Computed values

Q: What does rev-vdW-DF2 give for an ordered monolayer of the carboxylic acid C8H8O2 (R-COOH → RCOO* + ½ H2, R = benzyl) on (111) face of bare rhodium (remark: this kind of calculation missed its lab check)?
A: The packing density with the lowest energy per molecule (out of 3.22, 4.02 and 4.6) is 4.02 molecules/nm².

Q: What does rev-vdW-DF2 give for an ordered monolayer of the phosphonic acid C6H7O3P (R-PO(OH)2 → RPO3H* + H*, R = phenyl, H* on a surface anion) on bare rutile SnO2(110) (remark: this kind of calculation missed its lab check; sensitive to the slab's thickness; at one density or more, not every molecule is bonded to the surface; at one density or more, protons moved, so the layer isn't quite the equation's product; at one density or more, a proton has passed between the heads, so the equation gives their average form)?
A: The packing density with the lowest energy per molecule (out of 2.33, 3.11 and 4.66) is 2.33 molecules/nm².

Q: What does r2SCAN+rVV10 on rev-vdW-DF2 geometries give for an ordered monolayer of the sulfonic acid C10H5F17O3S (R-SO3H → RSO3* + ½ H2, R = 1H,1H,2H,2H-perfluorodecyl) on bare Co(0001) (remark: this kind of calculation missed its lab check)?
A: The packing density with the lowest energy per molecule (out of 2.72, 3.17 and 3.81) is 3.81 molecules/nm².

Task: estimate the optB88-vdW on rev-vdW-DF2 geometries result for an ordered monolayer of the carboxylic acid C13H26O2 (R-COOH → RCOO* + H*, R = dodecyl, H* on a surface anion) on clean rutile TiO2 (110) surface (remark: this kind of calculation missed its lab check; sensitive to the slab's thickness; at one density or more, not every molecule is bonded to the surface; at one density or more, protons moved, so the layer isn't quite the equation's product).
Answer: packing density with the lowest energy per molecule (out of 2.61, 3.49 and 5.23) 2.61 molecules/nm²

Task: estimate the optB88-vdW on rev-vdW-DF2 geometries result for an ordered monolayer of the carboxylic acid C7HF5O2 (R-COOH → RCOO* + H*, R = pentafluorophenyl, H* on a surface anion) on clean alpha-Al2O3 (0001) (remark: this kind of calculation missed its lab check; at one density or more, a surface atom has sunk, which raises the work function, and another form may be as low).
Answer: packing density with the lowest energy per molecule (out of 2.04, 2.56 and 3.41) 2.04 molecules/nm²